Formula; Symmetry; Case; Method; Result
AlCoRuMo; Pmmm; using the TaRuCoAl cell parameters; DFT-LDA; "density of electronic states g(E) within roughly 0.2 eV on either side of the Fermi level 0.759 states/eV per atom; average Fermi velocity 3.366 10⁵ m/s; spin polarization near EF 28.52 %; maximum spin magnetic moment on a single atom 1.128 μB; MAE (positive for easy axis) 0.082 meV/atom; magneto-crystalline anisotropy energy (MAE) per volume (positive values favour an easy axis) 0.993 MJ/m³"
InNi2Y2; Immm; -; BEEF-vdW; density of electronic states g(E) within roughly 0.2 eV on either side of the Fermi level 0.761 states/eV per atom
orthorhombic tungsten diphosphide; -; -; GGA-PBEsol; density of electronic states g(E) within roughly 0.2 eV on either side of the Fermi level 0.182 states/eV per atom
Co3PtZr2Si4; P-4m2; -; SCAN; density of electronic states g(E) within roughly 0.2 eV on either side of the Fermi level 0.438 states/eV per atom